Calculated properties

CdZn<sub>3</sub>S<sub>4</sub> (Cm), neutral S vacancy defect (site 1 of 4), 32-atom cell; HSE; average outward displacement of the defect's nearest neighbors: -0.152 Å; greatest distance moved by any host atom: 0.766 Å